Calculated properties

compound  system  theory  remark  result
a-In-Zn-O (cation ratio In:Zn = 1:3)  Zn atom (bonded to 3 O and 1 H; to 4 O without the defect; 1.66 Å from the defect) at an O vacancy with one H 3.4 Å away (charge -1; as H on metal; the missing O was bonded to 4 Zn; the metals nearest to the vacant site are In at 1.8 Å, Zn at 1.9 Å, Zn at 1.9 Å, Zn at 2.7 Å and Zn at 3.1 Å)  r2SCAN  such values missed their lab check; a learned potential made the glass; it may ionize in a larger cell; metals trap two of the electrons, and in HSE06 such forms are almost never as stable as charge +1  ⁶⁷Zn NMR quadrupolar coupling parameter C_Q 15.5 MHz; quadrupolar asymmetry parameter η_Q 0.52
a-In-Zn-O (cation ratio In:Zn = 1:2)  Zn atom (neighbours O at 1.87, 1.90, 2.02 and 2.23 Å; nearest metal Zn at 2.86 Å; 2.55 Å from the defect) at an O vacancy (charge +2; the missing O was bonded to 1 In and 3 Zn; nearest metals Zn at 1.8 Å, In at 2.5 Å, Zn at 2.5 Å, Zn at 2.6 Å and In at 3.3 Å)  r2SCAN  such values missed their lab check; a learned potential made the glass; includes a lasting rearrangement of the glass; the sign means little, as η is near 1  ⁶⁷Zn NMR quadrupolar coupling parameter C_Q -33.9 MHz; quadrupolar asymmetry parameter η_Q 0.96
amorphous Ga-Zn oxide (Ga:Zn = 1:1)  Zn atom (bonded to 4 O at 1.94 to 2.14 Å) (the higher in coupling of 2 such), defect-free, quenched sample 4  LAK on r2SCAN geometries  such values missed their lab check; a learned potential made the glass  ⁶⁷Zn NMR quadrupolar coupling parameter C_Q 18.6 MHz
amorphous InGaZnO4  Zn atom (bonded to 4 O; 2.82 Å from the defect) at an O vacancy holding two H (charge 0; as one H on metal and a hydroxyl; the missing O was bonded to 3 In; nearest metals In at 2.0 Å, In at 2.2 Å, In at 2.3 Å, Zn at 3.0 Å and In at 3.2 Å)  HSE06 on r2SCAN geometries  such values missed their lab check; a learned potential made the glass; includes a lasting rearrangement of the glass  ⁶⁷Zn NMR quadrupolar coupling parameter C_Q 24.1 MHz